DFT results

## GaAl6As5Sb2 (R3m)
PBEsol results
heat of formation: -0.30 eV/atom